ordered Cs0.25Rb0.75Br2 (Cm) | DFT (PBEsol) | ΔEf -1.36 eV per atom
Ba2Ga3Sn (Pmm2) | N12 | ΔEf -0.45 eV per atom
TiAgB (Cmcm) | HSE06 hybrid DFT | ΔEf -0.52 eV per atom
KNaTiF6 (P312) | r2SCAN+SOC | ΔEf -3.48 eV per atom
Cd2ZnSe3 (Cmc21) | vdW-DF2 (remark: doubtful: it includes the strain energy of another functional's geometry) | ΔEf -0.59 eV per atom
BiAgSeS (P3m1) | AM05 | ΔEf -0.23 eV per atom
Ti3TaO (Pm-3m) | MACE-MPA-0 (machine-learned potential) | ΔEf -1.05 eV per atom
CsCaScF6 (P-6) | r2SCAN meta-GGA | ΔEf -3.86 eV per atom
ordered Hg0.5Zn0.5Se0.5Te0.5 (P3m1) | r2SCAN meta-GGA | ΔEf -0.41 eV per atom
TlHgInCl6 (P312) | DFT (PBEsol) | ΔEf -0.97 eV per atom
Ag5Sn (R32) | DFT-LDA | ΔEf -0.03 eV per atom
Ca2MgSe3 (Cc) | vdW-DF-cx | ΔEf -1.65 eV per atom
Cu3MoAs2 (P-4m2) | r2SCAN meta-GGA | ΔEf 0.01 eV per atom
SnZnS2 (C2) | TM | ΔEf -0.54 eV per atom
Sc3In2GaN6 (P-3m1) | DFT (PBEsol) | ΔEf -0.95 eV per atom
HfIrAu2 (P4/mmm) | rSCAN | ΔEf -0.39 eV per atom
SrCaAu2Zn (Imm2) | HSE06 hybrid DFT | ΔEf -0.59 eV per atom
Hf2MoAu (P4/mmm) | vdW-DF3-opt2 | ΔEf -0.39 eV per atom
ScTiB4 (P6/mmm) | PET-MAD-S 1.6 (machine-learned potential) | ΔEf -1.04 eV per atom
InMgF3 (Pm-3m) | vdW-DF-cx | ΔEf -3.01 eV per atom
Ba2AuP (R3m) | DFT (PBEsol) | ΔEf -0.82 eV per atom
cubic Mn2FeGa | MACE-MPA-0 (machine-learned potential) | ΔEf -0.06 eV per atom
LaZnSi3 (I-4m2) | MACE-MPA-0 (machine-learned potential) | ΔEf -0.28 eV per atom
Pb3PO4F3 (P1) | DFT-LDA (remark: doubtful: it includes the strain energy of another functional's geometry) | ΔEf -2.21 eV per atom